compound, case, method, remark, result
Ge-doped monoclinic Hf₀.₅Zr₀.₅O₂ (P21/c) with 6.25% of cation sites substituted, "Hf₁₅Zr₁₅Ge₂O₆₄ SQS supercell, one configuration, matched to the polar phase's (111) plane at -2% biaxial strain, own lowest-energy orientation", r2SCAN+rVV10, the monoclinic phase is strongly distorted, effective coordination number of germanium 5.4; mean bond length at Ge sites 1.898 Å; effective coordination number of hafnium 6.3; mean bond length at Hf sites 2.110 Å; effective coordination number of zirconium 6.2; mean bond length at Zr sites 2.115 Å
tetragonal ZrO₂ (P42/nmc) with Ge on 6.25% of cation sites in a layer-by-layer filling of adjacent cation planes normal to the polar phase's c axis, Zr₃₀Ge₂O₆₄ cell at its equilibrium lattice parameters, r2SCAN+rVV10, -, effective coordination number of germanium 4.0; mean bond length at Ge sites 1.789 Å; effective coordination number of zirconium 6.7; mean bond length at Zr sites 2.151 Å; effective coordination number of oxygen 3.1; mean bond length at O sites 2.108 Å